Simulation summary

According to r2SCAN with HSE06 band edges, TaRu/Ge (001) (remark: this method failed its lab check) has a φ_Bn of 0.58 eV and a φ_Bp of 0.07 eV.

According to r2SCAN+rVV10 with HSE06 band edges, BAs (110) covered by Ag (001) has a φ_Bn of 1.50 eV.

At the r2SCAN meta-GGA level, the a-Al2O3/Ga3Ta interface (remark: a learned potential made the glass) shows a vacuum WF of the gate electrode with the dielectric removed of 4.310 eV and a work of adhesion W_ad for rigid separation of 0.728 J/m2.

According to r2SCAN meta-GGA, ZrNi3/Ge (001) has an interface energy per unit area of 0.54 J/m2.

According to r2SCAN meta-GGA, the 1L-WS2/a-Er0.7Si0.3O1.65 interface (remark: a learned potential made the glass; this method failed its lab check) has an insulator mass density ρ of 6.982 g/cm^3 and an optical permittivity of the dielectric of 3.298.

According to r2SCAN+rVV10 with HSE06 band edges, rutile-type GeO2 (110) covered by Tl (0001) has a φ_Bn of 0.39 eV.

At the r2SCAN+rVV10 level, the hexagonal Ti2GaC (0001)/perovskite YScO3 (100) interface (remark: this method failed a lab check: work of separation) shows a work of interfacial separation of 2.58 J/m2.

According to r2SCAN+rVV10, the monoclinic HgCdO2 (100)/hexagonal GaN (10-10) interface has a work of interfacial separation of 0.98 J/m2, a d_min (film–substrate) of 1.47 Å and a dipole potential step across the interface of 0.54 eV.

According to r2SCAN meta-GGA, Be in place of Ge or Si at the interface of Si0.5Ge0.5 on Si(110) (1.19×10¹⁴ per cm²) (remark: the alloy is an ordered stand-in) has a substitutional impurity energy in the bulk of the silicon, referenced to the principal interfacial site of 0.58 eV, an energy on the substitutional site in the fifth atomic layer of Si relative to the main interface site of 0.57 eV, an energy for Si-site substitution in the third atomic layer of Si with respect to the main interfacial site of 0.53 eV, an energy on the substitutional site in the first atomic layer of Si relative to the main interface site of 0.29 eV, an energy of the Si-site substitutional defect in the first atomic layer on the Si0.5Ge0.5 side, relative to the primary interface site of 0.19 eV and an energy of the Ge-site substitutional defect in the first atomic layer on the Si0.5Ge0.5 side, relative to the primary interface site of 0.12 eV.

According to r2SCAN with HSE06 band edges, GdSi/Si (110), with B segregated at the interface (remark: this method failed its lab check; 4f levels left out) has a φ_Bn of 0.44 eV and a φ_Bp of 0.67 eV.

According to r2SCAN+rVV10, the tetragonal TiAl3 (112)/cubic AlAs (110) interface has a d_min (film–substrate) of 2.54 Å and a dipole potential step across the interface of -0.29 eV.

According to r2SCAN+rVV10 with HSE06 band edges, D88 Ti5Si3 (10-10) on a cubic InP (110) substrate (remark: this method failed a lab check: a barrier's change between two metals on one substrate) has a φ_Bn of 0.41 eV and a φ_Bp of 0.97 eV.

According to r2SCAN+rVV10, Fd-3m Ge(111) on P63/mmc InSe(0001) has a d_min (film–substrate) of 3.40 Å.

At the dielectric-dependent PBE0 level, the Si3Ge/a-Hf0.7Ta0.3O2.15 interface (remark: a learned potential made the glass; this method failed its lab check) shows a calculated band gap of the dielectric of 5.759 eV.

According to r2SCAN+rVV10, the tetragonal HfSiS (001)/cubic Sc2O3 (100) interface (remark: this method failed a lab check: work of separation) has a work of interfacial separation of 1.10 J/m2.

At the r2SCAN+rVV10 level, the hexagonal La (0001)/orthorhombic FeP2 (001) interface shows a d_min (film–substrate) of 2.55 Å and a dipole potential step across the interface of -1.54 eV.

According to HSE06 + spin-orbit coupling, the junction between Ga0.125Al0.875Sb and Ga0.8125Al0.1875Sb, strained to GaSb (001) has an E_c(Ga0.8125Al0.1875Sb) - E_c(Ga0.125Al0.875Sb) of -0.288 eV, an E_v(Ga0.125Al0.875Sb) - E_v(Ga0.8125Al0.1875Sb) of -0.306 eV, a calculated band gap E_g of Ga0.125Al0.875Sb of 1.394 eV and a calculated band gap E_g of Ga0.8125Al0.1875Sb of 0.800 eV.

At the r2SCAN+rVV10 level, rutile-type TiO2 (101) covered by Ag (111) (remark: this method failed a lab check: a work of adhesion's change between two substrates) shows a work of separation (WoS) of 0.75 J/m2, an adhesion energy W_ad (capped at twice the metal's surface energy) of 0.75 J/m2 and a contact angle of 113 °.

According to r2SCAN+rVV10 with HSE06 band edges, hexagonal WN (10-10) on a rock-salt MgO (100) substrate (remark: this method failed a lab check: a barrier's change between two metals on one substrate) has a φ_Bn of 3.11 eV and a φ_Bp of 3.58 eV.

According to r2SCAN+rVV10, the cubic CoSi2 (111)/B1 KI (100) interface (remark: this method failed a lab check: work of separation) has a work of interfacial separation of 0.31 J/m2.

At the r2SCAN+rVV10 level, the C-type Ho2O3 (100)/monoclinic TiS3 (001) interface shows a work of interfacial separation of 0.67 J/m2, a d_min (film–substrate) of 1.55 Å and a dipole potential step across the interface of -0.88 eV.

At the r2SCAN with HSE06 band edges level, the a-Al2O3/largely disordered Pd3Lu interface, with 7 O/nm² at the interface (remark: a learned potential made the glass; doubtful) shows a φ_Bp of 3.129 eV.

At the r2SCAN+rVV10 level, the tetragonal TiAl3 (112)/cubic HfC (100) interface shows a work of interfacial separation of 2.40 J/m2, a d_min (film–substrate) of 2.06 Å and a work function difference (TiAl3 minus HfC) of 0.24 eV.

At the r2SCAN+rVV10 level, the tetragonal Zr3GeO8 (103)/hexagonal Co (10-11) interface (remark: this method missed its lab check) shows a static dielectric constant ε_⊥ of the film perpendicular to its plane of 22.5.